{"compound": "intermediate of H2O2-mediated oxidation of the In–Sb bond of InCl2(H2O)–SbH2, a cluster model of InSb, in water", "system": "3 further explicit waters, etchant at 1 mol/L, multistep oxidation; at this point: with the bond whole and a new group other than water on the metal", "method": "B3LYP-D4/C-PCM", "interatomic distance r(In-Sb) for the bond to the departing group [Å]": 2.785}